formula  space group  case  theory  remark  result  measured
B1 RbH  -  -  PBEsol  -  cell length a 5.926 angstrom; ρ_calc 2.760 g/cc; mean nearest-neighbour distance 2.963 angstrom; shortest interatomic distance 2.963 angstrom  a = 6.052 Å (rock-salt), density = 2.59 g/cm³ (298 K)
Li5Bi  R32  (10-10) surface, 9.1 Å film  PBEsol  -  work function Φ 2.46 eV  -
monoclinic Ge₅SiP₆  #8  freestanding sheet, 2-layer slab  PBE+D3(BJ)  -  ionization potential 4.98 eV  -
trigonal ZnMgO₂  #156  In(Zn) center, 1/9 substitution  BLYP  doubtful: it includes the strain energy of another functional's geometry  substitution energy 1.64 eV  -
trigonal Mo₄S₃Te₅  #156  Sb(Te) center (site 1 of 5), 1/15 substitution  rev-vdW-DF2  doubtful  M_tot per cell 0.000 Bohr magnetons; largest local spin magnetic moment μ_spin 0.000 Bohr magnetons  -
hexagonal MoNbSe₄  #187  -  rev-vdW-DF2  -  cell length a 3.385 angstrom; c-axis lattice parameter 12.66 angstrom  -
α-PbO2-type SnO₂  -  In(Sn) center, 1/8 substitution  BLYP  -  M_tot per cell 1 Bohr magnetons; largest local spin magnetic moment μ_spin 0.100 Bohr magnetons  -
TaNbAsP  Imm2  (100) surface, 10.1 Å film  r2SCAN  -  work function Φ 4.73 eV  -